{"compound": "orthorhombic La4Te3SeCl4", "space_group": "Fmm2", "method": "HSE06+D3(BJ)", "volume [A^3/atom]": 33.9}
{"compound": "orthorhombic RhAsO4", "space_group": "Cmmm", "method": "MS-PBEl", "volume [A^3/atom]": 10.2}
{"compound": "Ga5AlP4As2", "space_group": "P3m1", "method": "DFT-HSE06", "volume [A^3/atom]": 21.5}
{"compound": "rhombohedral ordered AlAs0.2Sb0.8", "space_group": "R3m", "method": "r²SCAN+SOC", "volume [A^3/atom]": 28.1}